Computed values

compound; symmetry; theory; mean distance from the Mg site to its 6 nearest neighbours [Å]
thortveitite-type Mg2As2O7; C2/m; PBE; 2.136